Relaxed structures from a DFT study of these cases:
- C on O's site with added H near the interface of amorphous Al2O3 on amorphous In3GaZn2O8
- C on O's site near the interface of amorphous Al2O3 on amorphous In3GaZn2O8

They can include metastable forms and reference structures, such as a clean host or a free molecule. Learned potentials proposed many of the starting structures, and made any amorphous part.

A periodic cell (Al52CGa10HIn30O157Zn20, charge +5), relaxed in r2SCAN:
271
Lattice="11 0 0 0 11 0 0 0 26.1985" pbc="T T T"
O 0.38 10.139 0.215
O 7.566 9.375 0.276
In 8.346 3.486 0.353
Zn 3.592 0.231 0.631
In 2.58 3.6 0.573
Zn 6.861 0.113 0.688
O 5.615 7.065 0.686
O 6.015 3.127 1.113
Ga 5.745 5.163 1.062
In 3.525 7.432 1.109
In 9.446 9.203 1.087
In 10.976 6.234 1.217
O 1.371 7.816 1.19
O 9.236 5.119 1.253
O 3.842 5.141 1.463
Zn 0.081 2.271 1.603
O 3.33 9.641 1.696
O 3.409 1.853 1.767
O 9.213 2.244 1.779
Zn 1.408 9.816 1.963
O 1.441 3.419 2.509
O 9.467 7.532 2.49
O 5.921 10.865 2.458
In 5.412 1.913 2.611
O 0.882 0.713 2.696
O 8.929 10.48 2.665
O 6.512 5.422 2.807
Zn 8.452 5.744 2.908
O 4.132 7.378 3.18
Zn 3.82 4.659 3.32
Ga 2.402 1.773 3.394
O 0.747 6.338 3.465
Zn 8.804 2.6 3.579
In 4.229 9.597 3.579
Ga 10.409 10.953 3.621
O 0.406 9.338 3.752
O 7.074 1.867 3.99
Ga 10.521 7.658 3.971
O 4.428 3.034 4.06
In 7.286 10.607 4.131
O 9.491 4.328 4.242
In 6.033 6.918 4.222
O 3.449 0.406 4.322
In 0.634 4.369 4.276
Zn 2.578 6.939 4.314
O 5.916 9.031 4.73
O 9.963 1.321 4.794
O 2.69 5.109 4.835
O 8.076 6.713 4.927
O 1.649 2.57 5.004
O 3.076 8.492 5.381
O 8.832 9.948 5.51
In 5.696 2.393 5.607
Zn 1.253 9.017 5.562
O 10.788 7.685 5.845
Zn 0.643 1.315 5.917
In 8.508 4.83 6.014
O 6.736 0.632 6.189
O 5.283 6.509 6.155
Zn 3.332 0.371 6.27
In 2.597 3.911 6.538
O 1.484 10.612 6.533
In 8.861 0.826 6.59
O 6.687 3.924 6.557
In 8.609 8.17 6.561
O 0.553 4.528 6.736
O 3.891 2.229 6.767
In 4.702 8.354 6.814
O 9.042 3.082 7.312
Zn 0.092 6.379 7.346
Zn 5.614 5.203 7.512
O 9.053 6.269 7.478
O 10.71 1.053 7.606
O 4.241 10.27 7.611
O 6.825 8.651 7.745
In 6.271 10.782 8.05
O 3.821 4.73 8.126
Ga 0.489 10.427 8.102
O 10.096 9.198 8.338
In 10.864 3.127 8.423
O 8.189 0.525 8.595
In 7.507 2.841 8.693
O 5.795 1.768 8.757
O 1.806 2.566 8.777
In 3.89 2.635 8.895
O 4.309 7.893 9.017
Zn 8.41 5.781 9.217
O 6.763 4.75 9.263
C 0.695 6.428 9.316
Zn 3.499 6.12 9.415
O 1.506 10.318 9.591
O 1.381 5.417 9.664
O 9.697 4.419 9.836
In 6.363 8.131 9.791
In 3.589 9.951 9.794
Ga 9.959 8.464 9.998
O 5.889 10.164 10.121
Zn 1.411 1.21 10.25
O 8.396 7.471 10.219
O 3.717 1.017 10.316
O 10.483 1.858 10.292
O 0.259 7.155 10.306
In 9.042 0.404 10.46
H 10.331 4.811 10.46
Zn 5.775 1.166 10.708
O 4.51 3.381 10.784
O 7.663 2.051 10.874
O 3.273 6.342 11.273
O 6.082 6.578 11.275
In 6.05 4.49 11.398
O 9.783 9.692 11.41
In 9.344 3.043 11.792
O 3.657 9.536 11.935
Ga 3.519 2.276 11.998
O 1.9 1.378 12.115
In 1.775 5.255 12.072
Zn 7.903 6.795 12.098
O 10.952 4.218 12.307
O 7.944 4.715 12.353
In 4.518 7.545 12.383
O 5.076 1.362 12.708
O 6.201 8.74 12.73
Zn 5.291 10.416 12.888
O 2.987 3.79 12.955
O 9.921 1.429 13.143
Ga 9.943 9.109 13.237
Ga 0.757 1.44 13.51
O 8.698 7.766 13.466
O 0.586 8.364 13.593
In 2.381 9.479 13.58
O 5.743 4.021 13.708
O 3.324 7.569 14.004
Al 10.994 4.312 14.095
Al 7.607 4.377 14.138
O 1.097 5.657 14.095
Ga 5.942 2.139 14.173
O 7.72 2.58 14.37
Zn 3.88 4.518 14.432
O 1.274 10.991 14.493
O 0.823 2.876 14.639
In 7.139 8.746 14.595
O 6.319 10.736 14.602
O 9.399 4.716 14.689
O 9.415 10.045 14.766
Al 0.775 7.158 14.913
In 9.109 1.184 15.193
O 7.237 5.789 15.227
O 3.077 9.491 15.622
O 4.066 5.856 15.842
Al 8.953 6.056 15.827
O 10.198 7.336 15.759
Al 3.631 7.734 15.844
O 5.233 1.774 15.863
O 5.63 7.809 15.892
O 2.985 3.63 16.197
O 1.91 7.003 16.223
Al 1.832 10.602 16.226
Al 6.088 0.229 16.288
Al 9.785 9.041 16.265
Al 1.178 2.71 16.422
Al 5.783 5.989 16.355
O 10.341 2.153 16.636
Al 2.283 5.277 16.649
O 8.081 8.604 16.564
O 7.785 0.524 16.741
O 2.039 1.233 16.806
O 0.59 4.39 16.891
O 0.299 9.787 16.88
Al 4.502 3.012 16.953
O 5.754 4.285 17.121
O 8.873 5.189 17.347
O 5.478 9.955 17.339
Al 9.78 3.641 17.453
Al 6.546 8.388 17.461
O 3.866 7.833 17.816
O 8.037 2.953 17.854
O 6.66 6.509 17.904
Al 7.28 4.542 18.059
O 2.591 10.334 18.133
Al 7.913 1.294 18.341
Al 4.089 9.488 18.328
O 4.195 2.123 18.405
O 2.509 5.363 18.396
Al 0.838 9.678 18.631
Al 2.521 1.205 18.665
O 1.403 2.657 18.752
Al 2.718 7.026 18.907
O 6.46 0.665 19.14
O 1.343 8.068 19.139
O 10.19 3.569 19.222
Al 1.133 4.436 19.156
O 6.834 8.64 19.209
O 10.161 9.148 19.23
O 9.335 0.933 19.338
O 0.813 0.275 19.521
Al 10.886 1.91 19.537
O 0.034 5.804 19.479
Al 7.236 6.903 19.661
O 7.528 4.846 19.819
Al 5.068 1.626 19.911
Al 10.689 7.509 19.921
Al 9.437 5.119 20.061
O 8.937 6.896 20.069
O 4.532 9.439 20.112
Al 9.475 10.395 20.232
O 3.369 0.947 20.336
Al 6.383 10.071 20.284
O 3.447 6.83 20.496
O 5.949 6.474 20.836
O 5.93 2.928 20.888
O 1.867 4.353 20.892
O 7.978 10.26 21.066
O 0.449 1.957 21.26
Al 6.138 4.729 21.278
Al 4.82 7.832 21.254
Al 0.955 0.233 21.434
O 5.575 0.454 21.377
Al 3.8 10.566 21.439
O 2.104 9.882 21.542
Al 2.978 5.552 21.614
O 0.195 7.475 21.634
O 10.425 10.421 21.699
O 9.812 4.706 21.753
O 6.154 8.847 21.937
Al 1.413 3.123 22.084
Al 6.465 1.796 22.209
O 4.393 4.627 22.177
Al 1.741 8.193 22.388
Al 0.191 5.803 22.587
O 3.648 8.262 22.584
Al 7.594 9.513 22.617
O 8.159 2.177 22.707
O 7.194 4.813 22.797
O 1.956 6.344 22.802
O 2.824 2.412 22.936
Al 8.758 3.91 22.939
O 3.989 10.901 23.271
O 1.001 0.469 23.396
O 0.747 4.074 23.354
O 9.018 8.855 23.445
Al 10.476 9.981 23.386
Al 4.162 3.437 23.48
O 7.067 10.946 23.639
O 5.615 2.413 23.651
Al 2.658 0.873 23.819
O 0.783 8.846 23.884
O 10.181 6.002 24.009
Al 8.358 1.176 24.208
Al 6.59 5.693 24.236
O 5.039 6.376 24.153
Al 4.134 7.823 24.202
Al 5.402 10.688 24.308
O 9.818 0.254 24.546
Al 9.307 7.395 24.457
O 9.322 3.552 24.608
O 7.612 7.039 24.846
O 5.373 9.009 24.845
Al 0.036 3.996 24.939
Al 0.506 0.665 25.284
O 4.035 3.38 25.266
O 2.828 8.005 25.364
O 2.328 0.685 25.497
Al 5.723 2.574 25.54
O 6.617 4.532 25.577
Al 1.071 8.492 25.639
O 7.489 1.725 25.654
O 5.217 0.699 25.781
O 0.401 2.377 25.84
Al 6.551 8.099 25.824
O 10.27 7.821 25.902
O 0.998 4.901 26.149

A periodic cell (Al52CGa10HIn30O157Zn20, charge +5), relaxed in r2SCAN:
271
Lattice="11 0 0 0 11 0 0 0 26.1985" pbc="T T T"
O 0.338 10.074 0.226
O 7.574 9.383 0.271
In 8.318 3.482 0.41
Zn 3.606 0.198 0.638
In 2.607 3.594 0.641
Zn 6.891 0.13 0.687
O 5.585 7.088 0.699
O 6.021 3.133 1.13
Ga 5.742 5.183 1.08
In 3.501 7.424 1.134
In 9.447 9.145 1.077
In 10.969 6.186 1.223
O 1.348 7.776 1.174
O 9.197 5.13 1.25
O 3.844 5.14 1.505
Zn 0.099 2.206 1.652
O 3.323 9.611 1.714
O 3.412 1.817 1.767
O 9.231 2.23 1.796
Zn 1.403 9.777 1.979
O 5.936 10.851 2.446
O 1.452 3.385 2.535
O 9.512 7.504 2.474
In 5.425 1.89 2.615
O 0.904 0.668 2.716
O 8.945 10.435 2.668
O 6.508 5.43 2.817
Zn 8.458 5.734 2.935
O 4.132 7.359 3.208
Ga 2.432 1.753 3.425
Zn 3.855 4.657 3.379
O 0.775 6.306 3.476
Zn 8.836 2.568 3.612
In 4.226 9.579 3.6
Ga 10.416 10.907 3.64
O 0.422 9.298 3.768
O 7.091 1.839 3.992
Ga 10.543 7.615 3.983
O 4.423 2.99 4.056
In 7.304 10.601 4.138
O 9.511 4.322 4.217
In 6.05 6.919 4.247
O 3.463 0.387 4.348
In 0.654 4.35 4.311
Zn 2.615 6.906 4.391
O 5.93 9.039 4.735
O 9.981 1.283 4.795
O 2.707 5.074 4.897
O 8.115 6.725 4.897
O 1.663 2.541 5.035
O 3.091 8.498 5.404
O 8.843 9.949 5.533
In 5.736 2.407 5.617
Zn 1.26 9.002 5.586
Zn 0.64 1.286 5.936
O 10.806 7.657 5.861
In 8.526 4.809 5.999
O 6.753 0.64 6.229
O 5.289 6.56 6.173
Zn 3.349 0.394 6.301
O 6.654 4.031 6.434
In 8.867 0.829 6.631
In 2.555 3.856 6.614
In 8.621 8.164 6.564
O 1.508 10.595 6.557
O 0.511 4.521 6.731
O 3.956 2.235 6.797
In 4.734 8.405 6.823
O 9.012 2.99 7.161
Zn 0.049 6.355 7.384
Zn 5.605 5.219 7.503
O 9.012 6.26 7.479
O 10.724 1.034 7.635
O 4.289 10.309 7.647
O 6.843 8.695 7.753
O 3.799 4.763 8.144
Ga 0.496 10.406 8.12
In 6.325 10.844 8.11
O 10.15 9.126 8.339
In 10.834 3.132 8.425
O 1.849 2.581 8.645
O 8.257 0.53 8.719
O 5.899 1.863 8.843
In 7.68 2.895 8.806
In 3.965 2.688 8.915
O 4.307 7.9 9.044
O 6.676 4.782 9.229
Zn 8.433 5.738 9.245
C 0.576 6.307 9.383
Zn 3.518 6.112 9.46
O 1.546 10.329 9.593
O 9.36 4.109 9.676
O 1.198 5.262 9.736
In 6.37 8.12 9.76
In 3.616 9.96 9.781
Ga 9.95 8.443 10.01
Zn 1.464 1.236 10.172
O 8.381 7.45 10.223
O 5.889 10.157 10.153
O 3.772 1.049 10.306
O 10.585 1.856 10.32
O 0.219 7.092 10.367
In 9.104 0.469 10.642
Zn 5.889 1.128 10.729
O 4.351 3.518 10.862
O 7.679 2.056 11.023
O 6.022 6.569 11.245
In 6.075 4.465 11.324
O 3.158 6.325 11.299
O 9.801 9.656 11.435
In 9.431 3.236 11.658
Ga 3.546 2.193 11.938
O 3.665 9.539 11.928
In 1.568 5.344 12.043
O 1.905 1.374 12.084
Zn 7.84 6.824 12.099
In 4.489 7.533 12.339
O 7.92 4.763 12.352
O 10.98 4.156 12.552
O 5.088 1.348 12.701
O 6.203 8.699 12.737
Zn 5.312 10.389 12.869
O 9.868 1.383 13.067
O 2.916 3.703 13.09
Ga 9.943 9.06 13.24
Ga 0.68 1.358 13.422
O 8.692 7.728 13.491
O 0.594 8.324 13.578
In 2.384 9.458 13.56
H 2.211 3.31 13.693
O 5.731 4.017 13.679
O 3.361 7.576 14.004
Al 7.621 4.386 14.125
O 1.17 5.661 14.133
Ga 5.942 2.136 14.163
O 7.7 2.597 14.403
Al 0.062 4.304 14.405
Zn 4.008 4.602 14.42
O 1.241 10.949 14.454
O 0.999 2.781 14.559
In 7.137 8.73 14.597
O 6.331 10.73 14.589
O 9.377 4.714 14.733
O 9.409 10.016 14.761
Al 0.779 7.163 14.929
In 9.071 1.149 15.124
O 7.212 5.792 15.227
O 3.095 9.514 15.602
Al 8.927 6.078 15.832
O 10.203 7.334 15.772
Al 3.643 7.764 15.841
O 5.232 1.768 15.856
O 4.062 5.878 15.851
O 5.629 7.819 15.903
O 3.007 3.633 16.181
O 1.926 7.054 16.229
Al 1.823 10.594 16.189
Al 6.083 0.223 16.274
Al 9.784 9.039 16.271
Al 1.227 2.695 16.397
Al 5.78 6.006 16.369
O 10.344 2.181 16.519
O 0.559 4.433 16.451
Al 2.28 5.297 16.565
O 8.084 8.581 16.57
O 7.785 0.51 16.723
O 2.06 1.211 16.784
Al 4.506 3.009 16.947
O 0.302 9.791 16.867
O 5.74 4.297 17.121
O 5.476 9.957 17.338
Al 9.704 3.612 17.37
O 8.861 5.197 17.354
Al 6.546 8.397 17.468
O 8.009 2.95 17.816
O 3.869 7.828 17.821
O 6.651 6.515 17.911
Al 7.261 4.55 18.06
O 2.595 10.328 18.131
Al 7.896 1.289 18.318
O 2.423 5.355 18.331
Al 4.088 9.485 18.329
O 4.19 2.136 18.406
Al 2.522 1.205 18.644
O 1.39 2.709 18.625
Al 0.847 9.691 18.617
Al 2.694 7.013 18.88
O 6.447 0.681 19.123
O 10.203 3.582 19.115
O 1.332 8.072 19.122
Al 1.159 4.437 19.244
O 6.825 8.649 19.214
O 10.162 9.17 19.212
O 9.335 0.946 19.299
O 0.827 0.313 19.475
Al 10.882 1.925 19.485
O 0.051 5.804 19.472
Al 7.227 6.908 19.662
O 7.522 4.85 19.811
Al 5.068 1.654 19.924
Al 10.682 7.521 19.896
Al 9.431 5.114 19.994
O 8.941 6.895 20.014
O 4.521 9.45 20.11
Al 9.462 10.412 20.212
O 3.35 0.978 20.333
Al 6.369 10.09 20.28
O 3.427 6.808 20.476
O 5.943 6.486 20.842
O 5.927 2.949 20.908
O 1.891 4.334 20.92
O 7.969 10.284 21.049
O 0.469 1.989 21.198
Al 4.805 7.841 21.249
Al 6.144 4.74 21.308
Al 0.96 0.259 21.416
O 5.573 0.485 21.36
Al 3.797 10.595 21.424
O 2.1 9.893 21.519
O 9.858 4.655 21.649
Al 2.971 5.571 21.649
O 0.16 7.504 21.615
O 10.423 10.45 21.669
O 6.13 8.882 21.937
Al 1.385 3.122 22.122
Al 6.5 1.814 22.237
O 4.385 4.647 22.21
Al 1.711 8.206 22.375
Al 0.113 5.809 22.54
O 3.614 8.227 22.576
Al 7.564 9.577 22.616
O 8.176 2.293 22.716
O 7.201 4.877 22.817
O 1.875 6.335 22.795
O 2.801 2.434 22.981
Al 8.837 4.093 23.012
O 3.997 10.912 23.245
O 1.001 0.504 23.354
O 0.67 4.063 23.383
O 8.981 8.884 23.428
Al 10.441 9.991 23.355
Al 4.156 3.448 23.507
O 7.068 0.043 23.6
O 5.608 2.431 23.664
Al 2.657 0.858 23.815
O 9.84 5.928 23.776
O 0.759 8.867 23.866
Al 8.431 1.325 24.216
O 4.997 6.39 24.175
Al 4.12 7.854 24.21
Al 6.554 5.721 24.257
Al 5.413 10.736 24.297
Al 9.225 7.395 24.412
O 9.827 0.269 24.527
O 9.353 3.434 24.66
O 5.364 9.049 24.834
O 7.551 7.078 24.864
Al 0.085 3.784 25.001
Al 0.519 0.568 25.292
O 4.023 3.376 25.294
O 2.808 8.004 25.364
O 2.333 0.511 25.468
Al 5.72 2.58 25.556
O 6.605 4.55 25.59
Al 1.05 8.458 25.624
O 7.487 1.736 25.671
O 5.215 0.714 25.784
O 10.271 7.736 25.824
Al 6.515 8.135 25.845
O 0.474 2.256 25.887
O 0.964 4.818 26.156

A periodic cell (Al52CGa10HIn30O157Zn20, charge +5), relaxed in r2SCAN:
271
Lattice="11 0 0 0 11 0 0 0 26.1985" pbc="T T T"
O 0.362 10.132 0.215
O 7.566 9.399 0.262
In 8.33 3.5 0.371
In 2.599 3.643 0.608
Zn 6.87 0.132 0.726
Zn 3.586 0.254 0.65
O 5.606 7.084 0.673
O 6.021 3.146 1.131
Ga 5.753 5.192 1.079
In 3.523 7.456 1.125
In 9.441 9.206 1.088
O 9.219 5.153 1.224
In 10.974 6.238 1.21
O 1.37 7.816 1.176
O 3.854 5.169 1.487
Zn 0.073 2.273 1.608
O 3.321 9.654 1.704
O 3.412 1.882 1.765
O 9.208 2.281 1.8
Zn 1.399 9.835 1.966
O 1.427 3.442 2.486
O 9.466 7.543 2.476
O 5.915 10.897 2.471
In 5.408 1.944 2.646
O 8.911 10.506 2.645
O 0.88 0.735 2.692
O 6.518 5.469 2.824
Zn 8.46 5.764 2.901
O 4.156 7.391 3.192
Ga 2.401 1.802 3.392
Zn 3.885 4.727 3.367
O 0.749 6.379 3.46
Zn 8.804 2.659 3.605
In 4.232 9.627 3.585
Ga 10.381 10.988 3.616
O 0.383 9.37 3.717
O 7.08 1.902 4
Ga 10.51 7.686 3.964
O 4.427 3.069 4.082
In 0.645 4.404 4.241
O 9.501 4.405 4.225
In 7.287 10.659 4.156
O 3.447 0.447 4.312
Zn 2.604 6.987 4.348
In 6.063 6.951 4.28
O 5.92 9.083 4.743
O 9.965 1.375 4.769
O 2.68 5.155 4.844
O 1.658 2.624 4.989
O 8.118 6.816 4.959
O 3.091 8.579 5.354
Zn 1.272 9.116 5.51
O 8.857 10.036 5.504
In 5.73 2.472 5.648
O 10.829 7.77 5.825
Zn 0.626 1.378 5.887
In 8.505 4.9 6.018
O 6.73 0.685 6.209
O 5.238 6.613 6.186
Zn 3.34 0.447 6.263
O 6.604 4.165 6.351
In 2.6 3.944 6.544
O 1.485 10.688 6.514
In 8.849 0.919 6.606
In 8.667 8.272 6.609
O 3.899 2.286 6.798
O 0.556 4.537 6.761
In 4.753 8.487 6.795
O 8.959 3.083 7.177
Zn 0.126 6.365 7.166
Zn 5.588 5.279 7.54
O 9.149 6.33 7.501
O 10.731 1.146 7.591
O 4.277 10.378 7.609
O 6.854 8.764 7.742
O 3.76 4.816 8.132
Ga 0.463 10.492 8.071
In 6.306 10.913 8.113
O 10.038 9.302 8.265
In 10.794 3.161 8.44
O 8.238 0.629 8.671
O 5.856 1.92 8.77
In 3.907 2.734 8.921
O 1.794 2.764 8.851
In 7.665 2.918 8.865
O 1.191 6.744 8.924
O 4.322 7.998 9.015
O 6.708 4.84 9.21
Zn 8.479 5.771 9.233
Zn 3.276 6.322 9.261
O 1.504 10.356 9.546
O 9.385 4.145 9.733
In 3.597 10.009 9.746
In 6.397 8.191 9.755
C 0.433 7.042 9.937
Ga 10.02 8.451 9.903
Zn 1.438 1.252 10.189
O 8.413 7.501 10.174
O 5.887 10.231 10.153
O 3.667 1.065 10.309
O 10.515 1.825 10.319
In 9.043 0.42 10.6
Zn 5.768 1.288 10.729
O 4.614 3.301 10.853
O 7.656 2.022 11.024
O 0.482 6.457 11.037
O 3.377 6.208 11.157
In 6.055 4.581 11.335
O 6.156 6.642 11.266
O 9.815 9.644 11.39
In 9.4 3.177 11.688
O 3.614 9.507 11.88
Ga 3.507 2.305 12.039
Zn 7.993 6.794 12.042
O 1.788 1.606 12.082
H 0.805 3.161 12.246
O 7.97 4.733 12.347
In 1.899 5.421 12.292
In 4.527 7.545 12.261
O 0.219 3.925 12.456
O 6.156 8.761 12.748
O 4.995 1.329 12.771
Zn 5.287 10.425 12.832
O 3.025 3.826 13.013
O 9.886 1.352 13.098
Ga 9.947 9.073 13.204
Ga 0.702 1.287 13.509
O 8.688 7.753 13.47
In 2.399 9.351 13.548
O 0.57 8.318 13.641
O 5.793 3.968 13.708
O 3.344 7.434 13.914
Al 7.632 4.329 14.117
O 1.01 5.665 14.119
Ga 5.967 2.072 14.183
O 7.727 2.547 14.431
O 1.338 10.88 14.447
Zn 4.012 4.433 14.468
Al 0.134 4.221 14.561
In 7.132 8.732 14.575
O 6.372 10.755 14.586
O 0.876 2.648 14.694
O 9.422 4.649 14.676
O 9.441 10.006 14.759
Al 0.72 7.142 14.979
In 9.095 1.122 15.155
O 7.251 5.724 15.238
O 3.123 9.412 15.576
O 4.077 5.81 15.842
Al 8.957 5.956 15.836
O 10.157 7.28 15.826
Al 3.658 7.672 15.797
O 5.26 1.729 15.894
O 5.638 7.756 15.874
O 3.031 3.562 16.225
O 1.945 6.991 16.201
Al 1.867 10.515 16.191
Al 6.109 0.184 16.282
Al 5.799 5.949 16.348
Al 9.767 9.011 16.263
O 0.634 4.42 16.429
Al 1.213 2.639 16.487
Al 2.328 5.239 16.575
O 8.058 8.618 16.558
O 10.304 2.125 16.67
O 7.8 0.475 16.759
O 2.046 1.134 16.815
O 0.317 9.721 16.852
Al 4.521 2.946 16.98
O 5.725 4.261 17.149
O 5.478 9.906 17.319
O 8.84 5.074 17.355
Al 9.566 3.467 17.513
Al 6.545 8.353 17.452
O 3.894 7.765 17.815
O 7.904 2.876 17.942
O 6.675 6.468 17.904
Al 7.217 4.519 18.101
O 2.606 10.248 18.125
O 2.435 5.316 18.343
Al 4.107 9.421 18.323
Al 7.865 1.197 18.372
O 4.176 2.07 18.434
O 1.366 2.679 18.606
Al 0.85 9.632 18.605
Al 2.511 1.133 18.653
Al 2.713 6.972 18.876
O 1.332 8.008 19.108
O 6.416 0.588 19.158
O 10.155 3.516 19.204
Al 1.171 4.403 19.246
O 6.823 8.604 19.206
O 10.174 9.123 19.225
O 9.325 0.882 19.331
O 0.841 0.272 19.457
Al 10.873 1.867 19.49
O 0.038 5.74 19.49
Al 7.23 6.877 19.666
O 7.516 4.819 19.845
Al 5.044 1.581 19.944
Al 10.694 7.469 19.901
O 8.944 6.86 20.023
Al 9.423 5.08 20.052
O 4.522 9.396 20.115
Al 9.461 10.348 20.233
Al 6.364 10.023 20.3
O 3.329 0.907 20.357
O 3.435 6.774 20.476
O 5.94 6.445 20.837
O 5.917 2.891 20.906
O 1.91 4.293 20.907
O 7.967 10.231 21.068
O 0.485 1.949 21.193
Al 4.808 7.796 21.248
Al 6.13 4.699 21.302
Al 0.976 0.221 21.405
O 5.552 0.422 21.392
O 2.086 9.839 21.516
Al 3.787 10.516 21.452
Al 2.982 5.532 21.638
O 0.178 7.454 21.617
O 9.808 4.672 21.735
O 10.435 10.424 21.673
O 6.145 8.822 21.933
Al 1.406 3.084 22.112
Al 6.461 1.758 22.235
O 4.395 4.609 22.195
Al 1.718 8.171 22.382
Al 0.155 5.788 22.587
O 3.63 8.234 22.568
Al 7.57 9.514 22.632
O 8.154 2.184 22.71
O 7.19 4.813 22.81
O 1.925 6.317 22.794
O 2.823 2.404 22.963
Al 8.757 3.92 22.958
O 3.975 10.873 23.277
O 1.003 0.475 23.359
O 0.713 4.05 23.355
O 9.01 8.87 23.436
Al 10.472 9.988 23.365
Al 4.164 3.426 23.505
O 7.053 10.973 23.625
O 5.608 2.394 23.669
Al 2.652 0.854 23.823
O 0.773 8.846 23.87
O 10.098 5.995 23.961
O 5.027 6.382 24.13
Al 8.367 1.204 24.222
Al 6.58 5.706 24.244
Al 4.133 7.835 24.2
Al 5.394 10.708 24.325
O 9.821 0.258 24.528
Al 9.288 7.407 24.452
O 9.319 3.515 24.619
O 7.592 7.062 24.84
O 5.377 9.021 24.829
Al 0.04 3.927 24.959
Al 0.499 0.641 25.293
O 4.035 3.386 25.285
O 2.827 8.017 25.358
O 2.317 0.634 25.491
Al 5.719 2.576 25.566
O 6.611 4.548 25.585
Al 1.068 8.493 25.634
O 7.485 1.727 25.67
O 5.209 0.708 25.796
O 0.397 2.342 25.844
Al 6.547 8.123 25.828
O 10.268 7.819 25.886
O 0.985 4.886 26.135
